Simulation summary

## GaAg₅Sc₆ [No. 65]
r2SCAN meta-GGA results
CIELAB lightness: 68
CIELAB red-green coordinate a*: 5
CIELAB yellow-blue coordinate b*: -2
chroma (C*_ab): 5

## Hg₆K [No. 62]
r2SCAN meta-GGA results
average partial charge on potassium by Bader partitioning: 0.81 e
average partial charge on mercury by Bader partitioning: -0.13 e

## SnMnCa [No. 129]
r2SCAN meta-GGA results
rate of change of the band gap with pressure: -19.6 meV/GPa
calculated dE_g/d ln V: 0.95 eV
calculated hydrostatic deformation potential of the lowest direct gap (dE/d ln V): 0.85 eV
volume dependence of the magnetic moment, ∂ln m/∂ln V: 0.26
bulk modulus B: 48.3 GPa

## Hf₆As₂S [No. 12]
r2SCAN meta-GGA results
(ρλ)_max (worst transport axis): 22.3 ×10⁻¹⁶ Ω m²

## BiMg₂ [No. 139]
r2SCAN meta-GGA results
closest Mg–Bi contact distance: 2.99 angstrom

## AgYS₂ [No. 62]
r2SCAN meta-GGA results
modulus of rigidity: 25.4 GPa
Young's modulus of elasticity: 66.9 GPa
ν: 0.32
mass density: 4.75 g/cm³
bulk modulus B: 60.5 GPa
Ranganathan–Ostoja-Starzewski anisotropy index: 0.17

## NpKCs₂F₆ [No. 166]
r2SCAN meta-GGA results
CBM effective mass: 0.51 m0

## Fe₂CrP₃O₁₂ [No. 167]
HSE06 hybrid DFT results
max. abs. magnetic moment per Fe atom (within atomic spheres): 4.01 μB
max. abs. magnetic moment per Cr atom (within atomic spheres): 2.54 μB